Calculated properties

r2SCAN+U shifted to the HSE06 gap run on PbMn(SeO4)2 in R32 finished: refractive index at 589 nm (E ⊥ c) = 1.97, n (E ∥ c, λ = 589 nm) = 1.94
r2SCAN shifted to the HSE06 gap run on BaAg2O4 in I41/a finished: refractive index at 589 nm (E ⊥ c) = 2.57, n (E ∥ c, λ = 589 nm) = 3.11